| Crystal | Space group | System | Method | Remark | Substitution energy [eV] |
|---|---|---|---|---|---|
| cubic Laves phase NbCo₂ | - | vanadium atom occupying a Co lattice site, 1/16 substitution | BEEF-vdW | - | -0.41 |
| Cu₂ZnSiS₄ (CZSiS) | Pmn2₁, #31 | C_Si defect, 1/4 substitution | PBEsol | - | 3.85 |
| Mg2SnSiAs4 | I-4 | Ca substituting for Mg (site 2 of 2), 1 in 10 | LDA | doubtful: it includes the strain energy of another functional's geometry | -0.51 |
| ordered W₀.₅Mo₀.₅Ge₀.₅Si₁.₅ | P4mm, #99 | Ga_Si defect (next to 4 Ge, 1 Mo, 1 Si and 4 W), 1/12 substitution | PBEsol | - | 0.52 |
| ScZr₅Zn₄ | P4/mmm, #123 | Hg_Zn defect (site 1 of 2), 1/16 substitution | PBEsol | doubtful: it relaxed to a cell whose proportions differ from the given one's by over 8% | 0.01 |
| Heusler TaCo₂Al | - | Cu_Al defect, 1/8 substitution | SevenNet-0 (machine-learned potential) | - | 1.66 |
| Sr₃ZnPtO₆ | R3̄c, #167 | Cd_Zn defect, 1/4 substitution | r2SCAN | - | 0.52 |
| BiTaO₄ (bismuth orthotantalate) | P1̄, #2 | Fe_Ta defect (site 1 of 2), 1/4 substitution | PBEsol | doubtful: the cell isn't fully relaxed | 7.08 |
| La₅Co₂Sn | Fmmm, #69 | Fe_Co defect, 1/8 substitution | HSE06 | doubtful: it includes the strain energy of another functional's geometry | 1.40 |
| B2 PdAl | - | Hg_Al defect, 1/16 substitution | r2SCAN | doubtful | 1.69 |
| chalcopyrite copper indium disulfide | I4̄2d, #122 | Bi_In defect, 1/8 substitution | SOGGA11 | doubtful: it includes the strain energy of another functional's geometry | 1.39 |
| Zn₃Ta₂O₈ | C2/c, #15 | Pd_Ta defect, 1/4 substitution | r2SCAN | - | 10.84 |
| LaIr₂SnGe | P4/nmm, #129 | Al_Ge defect, 1/8 substitution | PET-OMat-S (machine-learned potential) | - | -0.15 |
| ordered CdS₀.₇₅Te₀.₂₅ | R3m, #160 | Cl_S defect (site 2 of 3), 1/12 substitution | HSE06 | - | 0.64 |
| CdI2-type silicon(IV) sulfide | - | Zn_Si defect, 1/9 substitution | r2SCAN+D3(BJ) | - | 2.20 |
| Cs₃SbTe₃ | R3m, #160 | Zn_Sb defect, 1/4 substitution | LDA | doubtful: it includes the strain energy of another functional's geometry | 0.46 |